Computed values

optB86b-vdW on r²SCAN geometries predicts that Os diffusion via vacancies in titanium nitride [Fm-3m] (on Ti's site, paired with a vacancy of Ti, rich limits set by the pure elements or spontaneous vacancies, ignoring other compounds) (remark: the same calculation in r2SCAN missed its lab check; diffusion in real samples may be far faster) has an activation energy of diffusion with equilibrium vacancies (Ti-rich) of 5.81 eV and an activation energy of diffusion with equilibrium vacancies (N-rich) of 3.29 eV.
CCSD(T)//ωB97X-D3(BJ) gives the reaction MoO2Cl2(AsH3)(g) + e⁻ → MoOCl2(AsH3)⁺(g) + O⁻(g) + e⁻ (remark: not checked against measurements; some of this molecule's thresholds have a large triples correction) a thermochemical threshold energy at 0 K of 11.78 eV.
r²SCAN on HSE06 geometries predicts that a substitutional Cu impurity at the Si site in 3C-silicon carbide (3C polytype, charge -2, spin 1/2, about C1 symmetry, nucleus: Si with 4 C at 1.83 to 1.91 Å, 3.05 Å from the atom with the most spin) (remark: the isotropic part lacks core polarization) has an isotropic ²⁹Si hyperfine coupling a of 8.35 MHz and an axial ²⁹Si hyperfine coupling b (A∥ = a + 2b) of -0.60 MHz.
r²SCAN+rVV10//rev-vdW-DF2 predicts that H adatom on Si-terminated IrSi(011) (b < a < c setting) with 10.2 H nm⁻² preadsorbed (1.57 nm² cell) (remark: the same calculation in rev-vdW-DF2 missed its lab check on clean surfaces) has a formation energy (against H2(g)) of -0.32 eV and a change in adsorption energy from the clean surface (positive if weaker) of 0.21 eV.
HSE06 gives the C_Si defect near the polar-face SiO2/4H-SiC interface (1.7 Å into the amorphous SiO2 from interface 1, the Si face, (0001), of 4H-SiC against SiO2, at a site bonded to 4 O) (remark: one site in one model; shallow levels aren't counted) a stable charge across the gap of 4H-SiC of 0.00 e.
r²SCAN on HSE06 geometries gives Hf on Si's site next to N on O's site in alpha-quartz SiO2 [P3221] (charge +2, spin 1/2, about C1 symmetry, nucleus: N with 1 O at 1.32 Å, 1 Si at 1.80 Å and 1 Hf at 2.15 Å, part of the defect and with the most spin) a quadrupole coupling eQVzz/h of ¹⁴N of -5.56 MHz and a net spin on the atom (in its Voronoi cell) of 0.602 electrons.
HSE06 gives intralayer H interstitial in free-standing monolayer 1T-PtS2 (remark: the same atoms are lower as another defect; such values missed their lab check) a transition level above valence band (+1/0) of 0.53 eV, a transition level below conduction band (+1/0) of 2.16 eV, a transition level relative to the vacuum level (+1/0) of -6.49 eV, a transition level above valence band (0/-1) of 1.61 eV, a transition level below conduction band (0/-1) of 1.07 eV and a transition level relative to the vacuum level (0/-1) of -5.40 eV.
binary-encounter-Bethe (BEB) theory on G0W0 levels//ωB97X-D3(BJ) gives gaseous CNMe (name: methyl isocyanide) (remark: not checked against measurements) an electron-impact ionization rate coefficient (Maxwellian electrons, kT = 2 eV) of 7.2e-17 m³/s, an electron-impact ionization rate coefficient (Maxwellian electrons, kT = 3 eV) of 7.8e-16 m³/s, an electron-impact ionization rate coefficient (Maxwellian electrons, kT = 5 eV) of 6.3e-15 m³/s and an electron-impact ionization rate coefficient (Maxwellian electrons, kT = 10 eV) of 3.8e-14 m³/s.
HSE06 gives interstitial molecular O2 in amorphous In-Ga-Zn-O with In:Ga:Zn of 3:1:2 (mean over sites beside voids) (remark: a learned potential made the glass; not checked against measurements, and a related check on crystals missed) an effective correlation energy U of 0.14 eV.
transition-state theory on HSE06-D3(BJ)//r²SCAN+rVV10 gives the etch step *OH + *OH → *O + H2O(g) (H2O forming from OH and a neighbouring OH; once the site has reacted with 2 HCl) on amorphous Al2O3 (bare surface) (at a site with one O that starts bonded to H at 0.97, Al at 1.85, Al at 1.88 and Al at 2.40 Å, whose 0.97 Å bond breaks, 1.11 nm² cell) (remark: not checked against measurements; one patch of a glass that a learned potential made; the initial surface may have a lower form; the products lie above the transition state) a log10 of the rate constant of crossing the barrier in s⁻¹ (25 °C) of -11.3, a log10 of the rate constant of crossing the barrier in s⁻¹ (250 °C) of -0.7 and a log10 of the rate constant of crossing the barrier in s⁻¹ (600 °C) of 4.9.
r²SCAN+rVV10 gives t-phase HfO2 (space group P42/nmc) with 3.12 cation% Ba and 6.25 cation% Ta (stress-free, one quasi-random Hf29Ta2BaO64 cell) (remark: the tetragonal cell is distorted, and is tetragonal only on average) a mean Born effective charge of Ta of 6.26 e, a mean Born effective charge of Hf of 5.27 e, a mean Born effective charge of Ba of 2.88 e and a mean Born effective charge of O of -2.63 e.
r²SCAN+rVV10 gives the reaction Mg(NH2)2* → Mg vacancy + Mg(NH2)2(g) at a top Mg atom (originally bonded to 5 F) on MgF2 (110) (1.58 nm² cell) (remark: not checked against measurements; a state may be metastable) a desorption energy of the etch product of 5.22 eV.
RPBE gives Ga diffusion along the coincidence interface of Rh(111) with Al-terminated α-Al2O3(0001) (matched at 3:1 surface cells, rotated by 30°, Al2O3 strained by -2.2% and -2.2%) (remark: the same calculation in r2SCAN missed its lab check; an idealized interface; the cell's two interfaces act on each other across the thin layer) an activation energy including any defect formation (along [-101]) of 1.69 eV, an activation energy including any defect formation (along [1-21]) of 1.69 eV, an activation energy in the easiest direction minus the bulk's of -1.44 eV and an activation energy in the easiest direction minus the bulk's, plus the segregation energy of -1.73 eV.
HISS predicts that nitrogen on the oxygen site near the interface of a-Al2O3 on a-In3GaZn2O8 (6.9 Å into the amorphous In3GaZn2O8 from interface 1) (remark: one site in one model; a metastable level in HSE06; the glass itself may hold the carrier; includes a wider rearrangement of the stack; the same calculation in HSE06 missed its lab check) has a transition level above valence band of amorphous In3GaZn2O8 (+3/+2) of 2.29 eV, a transition level above valence band of amorphous In3GaZn2O8 (+2/+1) of 2.62 eV and a transition level above valence band of amorphous In3GaZn2O8 (+1/0) of 2.58 eV.
binary-encounter-Bethe (BEB) theory on G0W0 levels//ωB97X-D3(BJ) predicts that gaseous Mo(OMe)3 (name: trimethoxomolybdenum) (remark: not checked against measurements) has an electron-impact ionization rate coefficient (Maxwellian electrons, kT = 2 eV) of 8e-16 m³/s, an electron-impact ionization rate coefficient (Maxwellian electrons, kT = 3 eV) of 5.3e-15 m³/s, an electron-impact ionization rate coefficient (Maxwellian electrons, kT = 5 eV) of 3e-14 m³/s and an electron-impact ionization rate coefficient (Maxwellian electrons, kT = 10 eV) of 1.4e-13 m³/s.
r2SCAN predicts that an unsupported (111) film with a thickness of 1.18 nm, made of molybdenum [Im-3m] (13 atomic layers, with 5.8 F atoms/nm² adsorbed in an ordered layer on the top face, 300 K, current along [1-21]) (remark: not checked against measurements) has a ballistic conductance per width of 6.63 G₀/nm, a ballistic conductance per cross-sectional area of 0.434 ×10¹⁵ S/m², a ratio to the bulk's ballistic conductance per area of 0.364, a ratio to the bulk's conductivity (at the same constant relaxation time) of 0.123 and a ratio to the clean film's ballistic conductance (along the same crystal direction) of 0.888.